{"formula": "calcium tin sulfide (CaSnS₂)", "sg": "P4/nmm", "case": "initial structure: P21/m", "xc": "HSE06", "atomic volume [Å³ per atom]": 24.1}
{"formula": "intermetallic TaPt₂Cu", "sg": "Pmmm", "xc": "HSE06", "atomic volume [Å³ per atom]": 14.9}
{"formula": "intermetallic MgRuPdIn", "sg": "F4̄3m", "case": "biaxially strained by -0.8% in the (111) plane", "xc": "PET-OMAD-S (machine-learned potential)", "atomic volume [Å³ per atom]": 15.6}
{"formula": "In₇NP₃As₃", "sg": "R3m", "xc": "PET-OMat-S+D3(BJ) (machine-learned potential)", "atomic volume [Å³ per atom]": 25.3}
{"formula": "CdTiWO6", "sg": "P312", "xc": "PET-OMAD-S+D3(BJ) (machine-learned potential)", "atomic volume [Å³ per atom]": 11.8}
{"formula": "yttrium nickel germanide (YNi₄Ge)", "sg": "Cmmm", "xc": "HSE06", "atomic volume [Å³ per atom]": 13.8}
{"formula": "V₂Co₂SiGe", "sg": "P4̄m2", "xc": "r2SCAN", "atomic volume [Å³ per atom]": 13.3}
{"formula": "Rb₂Ca₂SbBi", "sg": "P4mm", "case": "-1.5% strain applied along the [100] axis", "xc": "r²SCAN+D4", "atomic volume [Å³ per atom]": 41.3}